With MGGAC, we obtain for ordered AlAs0.5Sb0.5 [R3m, #160] an electron effective mass of 0.34 m_e. With r2SCAN+D3(BJ), we obtain for ordered ScSi0.5Ge0.5Se3 [R3, #146] ((0001) plane strained biaxially by -4.5%, remaining dimensions unchanged) a mean nearest-neighbour distance of 2.365 Å, a shortest center-to-vertex distance in the Sc coordination polyhedron of 2.676 Å and a longest Sc bond length in the first coordination shell of 2.710 Å.